{"formula": "near-interfacial C_i defect in an a-SiO2/a-InGaZnO4 stack", "case": "a-InGaZnO4, 1.4 Å from interface 2, bonding 1 Ga + 2 O (charge +2) / 2 O + 1 Zn (charge 0)", "xc": "DFT (r2SCAN)", "remark": "one site in one model; the glass itself may hold the carrier; includes a wider rearrangement of the stack; the defect moves or rebonds away from this site; not converged with the cell's size; the same calculation in HSE06 missed its lab check", "+2/0 trap level above the valence band edge of amorphous InGaZnO4 [eV]": 1.34}
{"formula": "near-interfacial O_i defect in an a-Al2O3/a-InGaZnO4 stack", "case": "6.0 Å into amorphous InGaZnO4 from interface 2, bonded to 2 O at charge +2 and to 1 Ga + 3 In + 1 Zn at charge -2", "xc": "hybrid DFT (HSE06)", "remark": "one site in one model; includes a wider rearrangement of the stack; the defect moves or rebonds away from this site; not converged with the cell's size; this method missed its lab check", "+2/0 trap level above the valence band edge of amorphous InGaZnO4 [eV]": 1.20, "thermodynamic transition level (+2/0), energy below the conduction band minimum of amorphous InGaZnO4 [eV]": 1.42, "+2/0 trap level above the valence band edge of amorphous Al2O3 [eV]": 1.13, "thermodynamic transition level (+2/0), energy below the conduction band minimum of amorphous Al2O3 [eV]": 4.31}